Task: estimate the HSE06, on the structure from r²SCAN+rVV10, of the electrons alone, at long wavelengths result for SnGeTe$_{2}$ (space group R3m, No. 160).
Answer: HSE06-calculated refractive-index anisotropy Δn 0.394 and refractive index n (HSE06) 5.844

Task: estimate the r²SCAN+rVV10 result for Mg$_{2}$Be$_{8}$Se$_{7}$S$_{3}$ (space group P$\bar{4}$m2, No. 115).
Answer: atomic volume 18 Å³ per atom

Q: What does r²SCAN+U give for SrNiCo$_{2}$O$_{6}$ (001) (space group Cmcm, No. 63) (nonmagnetic calculation)?
A: The ionisation energy is 2.1 eV.

Task: estimate the Boltzmann equation in r²SCAN result for KGa$_{5}$N$_{5}$H (space group P3m1, No. 156) (temperature: 300).
Answer: Tr(κ$_{L}$)/3 at 300 K from DFT (r2SCAN) and the Boltzmann transport equation 39.08 W/mK, smallest principal value of the lattice thermal conductivity tensor at 300 K calculated with the r²SCAN functional 8.63 W/mK, lattice thermal conductivity anisotropy κ$_{max}$/κ$_{min}$ at 300 K (r2SCAN) 6.3, r2SCAN average phonon linewidth-to-frequency ratio at 300 K 0.5 % and proportion of κ$_{L}$ due to wave-like phonon tunnelling at 300 K (Boltzmann equation, r2SCAN) 0.32 %

Q: What does r²SCAN+rVV10 give for TaInAsSe (0001) (space group P3m1, No. 156)?
A: The surface energy per unit area is 0.4 J/m^2.

Task: estimate the r²SCAN result for Pb$_{4}$Ta$_{6}$O$_{19}$ (100) (space group I23, No. 197).
Answer: ionisation energy 7.1 eV

Q: What does r²SCAN give for Hf$_{4}$TeS (space group P6$_{3}$/mmc, No. 194)?
A: The density is 11.36 g/cm3, the energy relative to competing phases is 81 meV atom⁻¹, the cohesive energy is 5.95 eV/atom and the density of states at the Fermi energy is 0.28 per eV per atom.

Q: What does r²SCAN give for Sc$_{3}$BiSb$_{2}$ (space group P6$_{3}$/mmc, No. 194)?
A: The bulk modulus B is 68 GPa.

Task: estimate the r²SCAN result for La$_{3}$YO$_{6}$ (space group Ia$\bar{3}$, No. 206).
Answer: lattice contribution to the thermal conductivity at 300 K, maximized over direction (Boltzmann equation, r2SCAN functional) 6.42 W/mK

Task: estimate the r²SCAN+D4 result for C$_{16}$H$_{20}$B$_{2}$N$_{2}$ (space group P2$_{1}$/c, No. 14).
Answer: total magnetic moment per atom 0.0 μB/atom

Task: estimate the G0W0 with spin-orbit coupling result for KHgSbTe3 (space group P21/c).
Answer: computed energy gap 1.8 eV

Task: estimate the r²SCAN+U result for Gd$_{2}$NpO$_{6}$ (space group Immm, No. 71).
Answer: highest zone-centre vibrational wavenumber excluding the longitudinal-optical (LO) shift 628 cm-1, strength of the most intense infrared absorption line normalised to the summed strength of all lines 30 %, IR intensity of the strongest mode 2522 km/mol per formula unit and total IR intensity per unit volume 72.68 km/mol per Å³

Task: estimate the r²SCAN result for Ni$_{3}$GaGe$_{2}$ (space group P6/mmm, No. 191).
Answer: density 7.82 g/cm3, cohesive energy 4.40 eV/atom and density of states at the Fermi energy 0.34 per eV per atom

Task: estimate the r²SCAN result for SnVO2 (space group R-3m).
Answer: modulus of rigidity (G) 55 GPa and Young's modulus (Y) 144 GPa

Q: What does r²SCAN give for PbHfGeO$_{5}$ (space group P$\bar{1}$, No. 2)?
A: The density is 7.97 g/cm3, the energy relative to competing phases is 10 meV atom⁻¹ and the cohesive energy is 5.85 eV/atom.

Q: What does HSE give for ScAl$_{7}$N$_{8}$ (space group Cm, No. 8)?
A: The computed energy gap is 5.4 eV.

Task: estimate the r²SCAN result for Mg$_{3}$Ge$_{2}$ (space group R$\bar{3}$c, No. 167).
Answer: atomic volume 20 Å³ per atom

Q: What does r²SCAN give for Sr$_{3}$LaO$_{4}$ (space group Pm$\bar{3}$m, No. 221)?
A: The energy width ΔE of the transparent range above the lowest plasmon resonance is 0.32 eV, the width of the photon-energy interval showing hyperbolic behaviour is 0.00 eV, the C*$_{ab}$ is 24, the CIE 1976 lightness (L*) is 30, the CIE a* is -6 and the yellowness (b*) is 23.

Task: estimate the HSE result for Cd$_{2}$SbAs (space group Pca2$_{1}$, No. 29).
Answer: computed energy gap 0.6 eV

Q: What does r²SCAN give for the (100) surface of rock-salt InAs (space group Fm-3m)?
A: The surface energy per unit area is 0.4 J/m^2.
Measurements on InAs (F-43m) find a surface energy of 0.43 J/m² (single crystal, (110) face, indentation).

Task: estimate the GGA-PBEsol result for Sc$_{7}$As$_{4}$Te$_{3}$ (10$\bar{1}$4) (space group R$\bar{3}$m, No. 166).
Answer: electron work function 3.3 eV

Task: estimate the r²SCAN result for ZrMo$_{2}$N$_{4}$ (001) (space group Cc, No. 9) (remark: may be polar).
Answer: surface energy per unit area 2.5 J/m^2

Task: estimate the rev-vdW-DF2 result for NaOCN (space group R3m).
Answer: computed energy gap 4.3 eV

Task: estimate the r²SCAN result for Sc2TiO5 (space group Cmc21).
Answer: atomic volume 12 Å³ per atom

Task: estimate the HSE result for Ba$_{2}$FeSbO$_{6}$ (space group Fm$\bar{3}$m, No. 225) (temperature: 300) (remark: without scattering by spins).
Answer: κ$_{ph}$ at 300 K along the most thermally conductive direction, from the BTE at the HSE06 level 6.13 W/mK, Tr(κ$_{L}$)/3 of the isotope-pure crystal at 300 K from the phonon Boltzmann equation with HSE06 6.16 W/mK, HSE06 lattice thermal conductivity in the a direction at 300 K from the phonon BTE 6.13 W/mK, κ$_{L}$ along b at 300 K (BTE, HSE06) 6.13 W/mK and lattice thermal conductivity along the c axis at 300 K (BTE, HSE06) 6.13 W/mK

Task: estimate the r²SCANh result for BaCdSnP2 (space group R-3m).
Answer: computed E$_{g}$ (direct) 0.65 eV, density 5.34 g/cm3 and energy relative to competing phases 35 meV atom⁻¹

Task: estimate the r²SCAN result for Hf$_{2}$Nb$_{7}$V$_{2}$Tc (space group P4/mmm, No. 123).
Answer: formation enthalpy 0.0 eV/atom

Task: estimate the r²SCAN+U result for La$_{2}$Ni$_{2}$O$_{5}$ (space group C2/c, No. 15) (remark: without scattering by spins).
Answer: BTE-calculated LTC along the a axis at 300 K using r2SCAN+U 3.36 W/mK, b-axis lattice thermal conductivity κ$_{l}$ at T = 300 K from Boltzmann transport theory at the r²SCAN+U level 2.44 W/mK, c-axis lattice thermal conductivity at 300 K from the Boltzmann transport equation with r2SCAN+U 2.99 W/mK, largest eigenvalue of κ$_{lat}$ (r2SCAN+U, phonon BTE, T = 300 K) 3.39 W/mK and r2SCAN+U BTE mean phonon thermal conductivity at 300 K neglecting phonon-isotope scattering 2.94 W/mK

Task: estimate the r²SCAN result for Rb$_{3}$K$_{3}$BaHfNb$_{6}$O$_{21}$ (space group P1, No. 1).
Answer: bulk modulus B 120 GPa

Task: estimate the r²SCAN result for ScHf$_{3}$B$_{2}$BiS (space group P3m1, No. 156).
Answer: formation enthalpy -0.9 eV/atom

Q: What does r²SCAN give for LiNd2O3 (space group Immm)?
A: The density is 7.08 g/cm3, the energy relative to competing phases is 0 meV atom⁻¹ and the density of states at the Fermi energy is 0.19 per eV per atom.

Q: What does r²SCAN give for Mg$_{3}$Rh$_{3}$In (space group R$\bar{3}$m, No. 166)?
A: The root mean square Fermi velocity is 6.32 10⁵ m/s.